Calculated properties

tetragonal Rb₂BiOF₅ in #107 by r²SCAN (remark: without LO-TO splitting) => top zone-centre optical mode 689 1/cm
LaRu2Ga3 in P6/mmm by PET-MAD-S 1.6 (machine-learned potential) (remark: without LO-TO splitting) => top zone-centre optical mode 243 1/cm
Lu2AsBi in R-3m by HSE (remark: without LO-TO splitting) => top zone-centre optical mode 165 1/cm
tetragonal In₂CdF₄ in #139, (001) plane strained biaxially by +3.6% by optB88-vdW (remark: without LO-TO splitting) => top zone-centre optical mode 342 1/cm
monoclinic ordered K₀.₅Rb₀.₅TlO in #8, (010) plane strained biaxially by -1.6% by r²SCAN (remark: without LO-TO splitting) => top zone-centre optical mode 377 1/cm
cubic Hf₂RuAu in #225, lattice fixed to that of Hf₂RuCu by SevenNet-l3i5 (machine-learned potential) (remark: without LO-TO splitting) => top zone-centre optical mode 116 1/cm
rhombohedral BaZrP₂ in #166 by GGA-PBEsol (remark: without LO-TO splitting) => top zone-centre optical mode 311 1/cm
orthorhombic ordered Sn₀.₆Si₀.₄ in #44, uniaxial [010] strain of +1%, laterally clamped by GGA-PBEsol (remark: without LO-TO splitting) => top zone-centre optical mode 372 1/cm
tellurobismuthite (Bi₂Te₃), uniaxial [112̄0] strain of +3%, laterally clamped by rVV10 (remark: without LO-TO splitting) => top zone-centre optical mode 128 1/cm [measured: unstrained Bi2Te3 (R-3m): highest zone-centre phonon 134 cm⁻¹ (single crystal, 298 K, A1g Raman mode, bulk, Raman spectroscopy)]
tetragonal WMnAl in #107, lattice fixed to that of CrMnAl by HISS (remark: without LO-TO splitting) => top zone-centre optical mode 473 1/cm
NbTiN2 in Pmc21 by SevenNet-0 (machine-learned potential) (remark: without LO-TO splitting) => top zone-centre optical mode 584 1/cm
cubic HfRuNiAl in #216 by LDA (remark: without LO-TO splitting) => top zone-centre optical mode 299 1/cm